{"compound": "monoclinic Ba2CuBr6", "space_group": "P21/c", "method": "r²SCAN+rVV10", "energy above the hull (EAH) [meV per atom]": 16, "E_coh per atom [eV atom⁻¹]": 3.77, "density [g/cc]": 4.80}
{"compound": "hexagonal Ti4CuAuN2", "space_group": "P-6m2", "method": "r2SCAN meta-GGA", "interband part of Im ε(ω) at a photon energy of 0.5 eV": 65, "interband part of Im ε(ω) at a photon energy of 0.75 eV": 60, "interband part of Im ε(ω) at a photon energy of 1 eV": 49, "interband part of Im ε(ω) at a photon energy of 1.25 eV": 33, "interband part of Im ε(ω) at a photon energy of 1.5 eV": 25, "interband part of Im ε(ω) at a photon energy of 2 eV": 18}
{"compound": "tetragonal La2Pd3AgZn4", "space_group": "P-4m2", "method": "r2SCAN meta-GGA", "La-site V_zz [×10²¹ V/m²]": 2.67, "La-site field-gradient asymmetry parameter": 0.39, "La NQCC (absolute value) [MHz]": 13.3, "frequency of the uppermost La NQR line [MHz]": 2.80, "Ag-site V_zz [×10²¹ V/m²]": 3.35, "Ag-site field-gradient asymmetry parameter": 0.00}
{"compound": "cubic MnFe4Ru", "space_group": "F-43m", "method": "r2SCAN meta-GGA", "electronic density of states at the Fermi level N(E_F) [per eV per atom]": 0.75}
{"compound": "orthorhombic Sc6Fe2Ag", "space_group": "Immm", "method": "r2SCAN meta-GGA", "E_form [eV atom⁻¹]": -0.05}
{"compound": "tetragonal Rb4SiSe4", "space_group": "P42/nmc", "method": "r²SCAN+rVV10", "theoretical E_g (direct) [eV]": 2.60}
{"compound": "Rb2CaCdAs2", "space_group": "P-4m2", "method": "r²SCAN+rVV10", "4p-projected electron count per As site in the occupied bands": 4.8, "DOS-weighted average of E − E_VBM over occupied As 4p states [eV]": -0.91}
{"compound": "tetragonal In8Bi", "space_group": "I4/mmm", "method": "r2SCAN meta-GGA", "E_form [eV atom⁻¹]": 0.02}
{"compound": "monoclinic Co5PtSe12", "space_group": "C2/m", "method": "r²SCAN+rVV10", "maximum ρλ over the transport axes [×10⁻¹⁶ Ω m²]": 70.6}
{"compound": "monoclinic PdTi2S4", "space_group": "C2/m", "method": "r2SCAN meta-GGA", "mean atomic volume [Å^3/atom]": 17.4}
{"compound": "tetragonal CsK2CdBr5", "space_group": "I4/mcm", "method": "r²SCAN+rVV10 shifted to the HSE06 gap", "n_o(589 nm)": 1.77, "n_c(589 nm)": 1.80}
{"compound": "SrZn2Sb2", "space_group": "Amm2", "method": "r²SCAN+rVV10", "maximum ρλ over the transport axes [×10⁻¹⁶ Ω m²]": 580}
{"compound": "monoclinic Rb2PbS2", "space_group": "P21/c", "method": "r²SCAN+rVV10", "mean atomic volume [Å^3/atom]": 34.5}
{"compound": "monoclinic KSn(CO3)(PO4)", "space_group": "P21", "method": "r2SCAN meta-GGA", "average Bader volume of K [Å3]": 21.4, "average Bader volume of Sn [Å3]": 10.0, "average Bader volume of C [Å3]": 3.3, "average Bader volume of P [Å3]": 2.7, "average Bader volume of O [Å3]": 16.4}
{"compound": "triclinic Cs2NbBrCl6", "space_group": "P-1", "method": "HSE06 hybrid DFT", "theoretical E_g (direct) [eV]": 1.57, "theoretical band gap including spin-orbit coupling [eV]": 1.47}
{"compound": "Sc3MnAl3Ge2", "space_group": "P-62m", "method": "r2SCAN meta-GGA", "maximum integrated spin magnetization within an atomic sphere [μB]": 2.88}